First-principles data

compound & case & theory & remark & result \\
\hline
ferroelectric orthorhombic HfO₂ & Ta replacing Hf (TaHf), μ_tot(q = -4) = 1 μB, μ_tot(q = -5) = 0 μB & HISS + one-dimensional multiphonon theory with HSE06 coupling & an unsure charge correction; the repulsion is overstated; such values missed their lab check badly, and real capture can be far faster & direct multiphonon capture cross-section at 300 K (electron capture at charge -4) 1.1e-22 cm² \\
GaN & Au interstitial (Auᵢ), M_tot = 0 μ_B at q = +1, M_tot = 1 μ_B at q = 0, metastable state at q = +1 & HISS + one-dimensional multiphonon theory with HSE06 coupling & other routes probably dominate; such values missed their lab check badly, and real capture can be far faster & direct multiphonon capture cross-section at 300 K (electron capture at charge +1) 3.9e-14 cm² \\